Crystal  Symmetry  Case  Theory  Remark  Result
gaseous GeFI  -  name: fluoroiodogermylene  binary-encounter-Bethe (BEB) theory on G0W0 levels//ωB97X-D3(BJ)  this method missed its lab check  maximum total electron-impact ionization cross section 9.86 Å²
second Si–N cleavage intermediate of Si(OH)₃-NHSiH₃ (SiN_x cluster model) in water with HF₂⁻ as the attacking species  -  4 further explicit waters, etchant at 1 mol/L, associative path; at this point: adduct  B3LYP-D4/C-PCM  -  Si-N bond distance (bond to the leaving group) 1.979 angstrom; Si–F distance to the incoming group 1.708 angstrom; ∠(new bond, bond to LG) 175 deg
Ru2Al3  I4/mmm  dissolved Si, rich limits set by the pure elements or spontaneous vacancies, ignoring other compounds  optB86b-vdW on r²SCAN geometries  the same calculation in r2SCAN missed its lab check; may not be converged with the cell's size; this route is in doubt  equilibrium activation energy for diffusion by the Ru vacancy mechanism, relative to its most stable site (Ru-rich limit) 7.73 eV; equilibrium activation energy Q for diffusion via Ru vacancies in the Al-rich limit, measured from its lowest-energy site 3.28 eV
amorphous InGaZnO₄ surface model (OH coverage = 6.9 nm⁻²)  -  band of the rock of CH3 bonded to C (mixed with the C-C stretch of CH3 bonded to C; the 3rd highest in wavenumber of 3 such; 2 modes per cell) at the reacting site before the step O-H* + O-SiH2(NHtBu)* → (O)2SiH2* + tBuNH2 (earlier: SiH2(NHtBu)2 binds at O-H and loses NHtBu as tBuNH2), supercell cross-section 1.2 nm²  r²SCAN+rVV10  one small patch, and a learned potential made the glass  relative weight of the specified vibration in the band 70 %
m-hafnium dioxide  -  complex of a substitutional In impurity at the Hf site and a substitutional N impurity at the O site (InHf–NO), charge -1, spin 1/2, on the O site with 3 Hf at a mean 2.08 Å, about C1 symmetry, nucleus: Hf with 6 O at 2.04 to 2.25 Å and 1 N at 2.16 Å, 2.16 Å from the atom with the most spin  DFT-HSE06  this charge is never the stable one; the isotropic part lacks core polarization  ¹⁷⁷Hf principal hyperfine coupling constant (smallest in magnitude) -22.3 MHz; intermediate-magnitude principal value of the ¹⁷⁷Hf hyperfine tensor -22.9 MHz; hafnium-177 hyperfine interaction tensor eigenvalue farthest from zero -24.5 MHz
amorphous In-Zn-O with In:Zn = 1:3  -  O atom (bonded to 4 Zn; 3.84 Å from the defect) at an O vacancy (charge +2; the missing O was bonded to 1 In and 3 Zn; nearest metals Zn at 2.2 Å, Zn at 2.2 Å, In at 2.6 Å, Zn at 2.6 Å and Zn at 3.5 Å)  HSE06 on r²SCAN geometries  such values missed their lab check; a learned potential made the glass  C_Q (e²qQ/h) of ¹⁷O -1.42 MHz
gas-phase product complex Sn(N(CH₃)₂)3(CH₃O)·HN(CH₃)₂ from the protonolysis Sn(N(CH₃)₂)4 + CH₃OH  -  spin-zero state  ωB97X-D3(BJ)  -  relative entropy at 298 K and 1 bar (vs. separated reactants) -162.2 J/(mol K); Hirshfeld charge of the first reactant fragment 0.14 e
W at the coincidence interface of Rh(111) with N-terminated wurtzite AlN(000-1)  -  one solute atom per 0.75 nm², matched at 4:3 surface cells, rotated by 30°, AlN strained by -0.1% and -0.1%  RPBE  the same calculation in r2SCAN missed its lab check; an idealized interface, with no sites tried inside the AlN; includes a transfer of charge that parted faces wouldn't have  change in Griffith work of interfacial separation per solute atom (Rice-Wang, negative if embrittling), solute on the AlN fracture surface -0.74 eV
the aqueous cleavage of the Ge-O bond of Ge(OH)3-OGe(OH)3 (a cluster model of GeO2) by acid hydrolysis with H3O⁺  -  4 further explicit waters, etchant at 1 mol/L, associative path  ωB97M-V/SMD//B3LYP-D4  this method missed its lab check; probably too high, as the hydronium must stay beside the bond  relative Gibbs energy of the post-reaction complex (25 °C, separated reactants as zero) 31.0 kJ mol⁻¹
reaction Rh(cod)(Cp)* + O* → Rh(Cp)* + cyclo[CH(O)CH2CH2CHCHCH2CH2CH]* on Rh(211) precovered with 7.9 O per nm²  -  1.78 nm² cell, cod: 1,5-cyclooctadiene  rev-vdW-DF2  this method missed its lab check on clean surfaces' barriers; the surface itself rearranges; the layer rearranges into a higher form than its reference, and a lower one may exist; an adsorbate's ring lies on the surface, and has nearly left its metal; the barrier may be too high, as the path starts above the reactants' lowest state; the barrier may be too low, as DFT didn't follow the whole path; DFT didn't follow the whole path  ΔE‡ from the separately adsorbed reactants 1.54 eV
diffusion of H along the Σ9 (114)[11̄0] symmetric tilt grain boundary of fcc Ir  -  -  DFT-PBEsol  the same calculation in r2SCAN missed its lab check  relative stability of substitutional H (energy above the lowest-energy H state there) 1.05 eV; energy of H in the interstitial position above its ground-state configuration there 0.00 eV
SiC (carborundum)  F4̄3m, cubic  Si on C's site at the Si core of the 90° Shockley partial, Burgers vector 1/6⟨112⟩, line along ⟨110⟩, glide plane (111), core structure: glide set, with the double-period reconstruction, one defect per 12.3 Å of line  DFT-r2SCAN  this method missed its lab check in Si  binding energy to the dislocation in charge state 0 (positive = attractive) 2.34 eV
fluorinated anatase TiO₂(001) carrying 4.7 atop F per square nanometre  -  etch step HCl(g) → Cl (on 1 Ti) + H (on 1 O), with the surface's Ti-F formed (HCl splitting its H-Cl bond, starting over Ti and O), 1.28 nm^2 surface supercell  RPBE//r²SCAN+rVV10  not checked against measurements; other bonds change too  E(lowest product found) − E(separated reactants) for the same dissociation (product bonding may differ from the equation) 0.08 eV
cleavage of the B–O bond in the borosilicate glass model cluster B(OH)₂–OSi(OH)₃ by aqueous F⁻  -  1 explicit waters beyond the reactants, c(etchant) = 1 mol/L, associative  ωB97M-V/SMD//B3LYP-D4  this method missed its lab check; with so few waters the barrier may be far off  electronic part (gas phase) of the Gibbs activation barrier at 25 °C 86.9 kJ mol⁻¹; implicit-solvent correction to the activation free energy at 25 °C -6.0 kJ mol⁻¹; zero-point component ΔE_ZPE of the Gibbs activation energy at 25 °C -3.3 kJ mol⁻¹; thermal contribution to the activation enthalpy (excluding zero-point energy) at 25 °C 0.3 kJ mol⁻¹; entropic component of the activation free energy (−TΔS, 25 °C) -1.2 kJ mol⁻¹
a-InGaZnO (In:Ga:Zn = 1:4:1)  -  Zn atom (bonded to 4 O; 2.36 Å from the defect) at interstitial H (charge -1; as a hydroxyl; nearest metals Zn at 2.4 Å, Ga at 2.4 Å, Ga at 2.4 Å, Ga at 2.5 Å and Ga at 2.7 Å)  DFT-r2SCAN  not checked against measurements; a learned potential made the glass; metals trap two of the electrons, and in HSE06 such forms are almost never as stable as charge +1; includes a lasting rearrangement of the glass; without the cell's charged background, about 0.2 eV higher per unit of positive charge; with the core hole its sign may differ  ΔEB(Zn 1s, initial state) with respect to the pristine-film Zn average 0.16 eV; initial-state contribution to the Zn 1s binding energy shift, referenced to the same atom with no defect present -0.54 eV
a-InGaZnO (In:Ga:Zn = 1:1:2)  -  In atom (with a share of the trapped electrons; neighbours O at 2.11 and 2.16 Å; nearest metal Ga at 3.18 Å; 2.97 Å from the defect) at interstitial H (charge -1; as a hydroxyl; nearest metals Ga at 2.3 Å, Zn at 2.4 Å, In at 3.0 Å, Ga at 3.1 Å and In at 3.1 Å)  HSE06 on r²SCAN geometries  such values missed their lab check, which had only other elements; a learned potential made the glass; it may ionize in a larger cell; metals trap two of the electrons, and in HSE06 such forms are almost never as stable as charge +1; the sign means little, as η is near 1  ¹¹⁵In C_Q 438 MHz; electric field gradient asymmetry parameter 0.95
surface reaction CH₃CH(CH₃)OH_ads → CH₃C(CH₃)OH_ads + H_ads on Mo(110) with 2.9 × 10¹⁴ cm⁻² of preadsorbed (CH₃)₃CN  -  cell cross-section 1.75 nm^2  harmonic transition-state theory on RPBE//rev-vdW-DF2  may be too fast, as any rise to the separated fragments isn't counted  base-10 logarithm of the reaction probability per incident gas molecule at 300 °C, if not blocked by the layer -28.2
H at an interstitial site near the interface of h-BN on monolayer WSe₂  -  3.3 Å into the h-BN from interface 2, bonded to 1 N at charge +1, bonded to 2 B at charge -1  HSE06+D3(BJ)  one site in one model  net magnetic moment (spin only) in charge state 0 1 μ_B; minimum bond length at the H atom (H–B bond), charge state 0 1.376 angstrom; intrinsic atomic orbital (IAO) partial charge of H in charge state 0 0.12 e; Hirshfeld spin moment of the H atom carrying the most spin, charge state 0 0.29 μ_B
As on Si's site near the interface of SiO2 on the polar faces of 4H-SiC  -  2.5 Å into the amorphous SiO2 from interface 2, the C face, (000-1), of 4H-SiC against SiO2, at a site bonded to 1 C + 3 O  DFT-r2SCAN  one site in one model; the same calculation in HSE06 missed its lab check  (0/-1) charge transition level above the VBM of 4H-SiC 1.88 eV
Co_5 cluster on β-Si₃N₄(101̄0) with 4.5 NH₂ and 4.5 NH groups per nm²  -  most stable configuration found, no reaction with the surface  r²SCAN+rVV10  this method missed its lab check; rests on an intact structure that is metastable against reacting with the surface; the program warned about an electronic state  Eb/n relative to isolated gas-phase atoms (positive = bound) 2.82 eV; reaction energy for dissociation into adsorbed fragments of 3 and 2 atoms 2.62 eV
SiO₂ (silicon dioxide)  P4₁2₁2, tetragonal  low cristobalite, [001] uniaxial tensile loading, transverse and shear stresses relaxed  DFT-r2SCAN  past the first instability in r2SCAN  Si-O bond length (most elongated bond of this type) under a tensile strain of 16.2% 1.615 angstrom; Si-O bond length (most elongated bond of this type) under a tensile strain of 17.5% 1.617 angstrom; Si-O bond length (most elongated bond of this type) under a tensile strain of 20% 1.621 angstrom; Si-O bond length (most elongated bond of this type) under a tensile strain of 22.5% 1.627 angstrom; Si-O bond length (most elongated bond of this type) under a tensile strain of 25% 1.633 angstrom; Si-O bond length (most elongated bond of this type) under a tensile strain of 27.5% 1.640 angstrom
O dangling bond (backed by one Si) with added F near the interface of SiO2 on Si0.75Ge0.25(001) strained to Si  -  5.4 angstroms inside the SiO₂ (amorphous) from interface 1  DFT-r2SCAN  one site in one model; the site was built around H, so may be tight; a lower structure may be missing; the passivant doesn't stay bonded at the defect; the defect moves or rebonds away from this site; not checked against measurements  detachment energy of fluorine as a free atom, with the charge state staying at -1 2.61 eV; binding energy with respect to free atomic fluorine (positive if favorable) for a Fermi level at the Si₀.₇₅Ge₀.₂₅ valence band edge 2.61 eV; energy released on binding a free F atom with the Fermi level in the middle of the Si₀.₇₅Ge₀.₂₅ band gap 2.61 eV; energy cost of removing the bound F as a free atom with EF at the conduction band edge of Si₀.₇₅Ge₀.₂₅ 2.61 eV
adsorbed SiHCl₃ on iPr-amd-precovered (1.3 nm⁻²) Co/Si-terminated CoSi(100)  -  1.56 nm² cell, iPr-amd: N,N'-diisopropylacetamidinate  r²SCAN+rVV10//rev-vdW-DF2  the same calculation in rev-vdW-DF2 missed its lab check on clean surfaces; a pose with a barely broken bond is lower; an adsorbed state may be short-lived; it may split as it lands; the slab's lower magnetic state isn't used; the clean surface's cell may differ in width; it binds differently on the clean surface  adsorption energy penalty vs. the clean surface (positive = weaker binding) 0.69 eV
amorphous In-Ga-Zn oxide (In:Ga:Zn = 3:1:1)  -  Ga atom (bonded to 4 O at 1.81 to 1.94 Å), defect-free, quenched sample 7  HSE06 on r²SCAN geometries  such values missed their lab check; a learned potential made the glass  C_Q(⁷¹Ga) 27.6 MHz